Task: estimate the ωB97M-V with measured sublimation enthalpies result for the reaction Ru(acac)3(g) + 9 NH3(g) → Ru(s) + 9 HCN(g) + 6 CO(g) + 39/2 H2(g) (acac: acetylacetonate) (remark: this method missed its lab check).
Answer: reaction enthalpy at 298 K 22.15 eV

Task: estimate the ωB97M-V with measured sublimation enthalpies and rev-vdW-DF2's formation energy of the solid result for the reaction Co(Me-amd)2(g) + 4 SiH2I2(g) → CoSi2(s) + 2 CH3NC(CH3)NCH2(g) + 2 SiI4(g) + 5 H2(g) (Me-amd: N,N'-dimethylacetamidinate) (remark: this method missed its lab check).
Answer: reaction enthalpy at 298 K -0.09 eV

Task: estimate the CCSD(T) with measured sublimation enthalpies result for the reaction Ir(MeCp)(cod)(g) + 9/2 chd(g) → Ir(s) + 9/2 C6H6(g) + 7 C2H4(g) (chd: 1,3-cyclohexadiene, cod: 1,5-cyclooctadiene).
Answer: reaction enthalpy at 298 K 1.09 eV

Q: What does ωB97M(2) with measured sublimation enthalpies and rev-vdW-DF2's formation energy of the solid give for WF₆(g) + 7/4 Si₂H₆(g) → WSi₂(s) + 3/2 SiF₄(g) + 21/4 H₂(g) (remark: the same calculation in ωB97M-V missed its lab check)?
A: The reaction enthalpy at 298 K is -7.48 eV.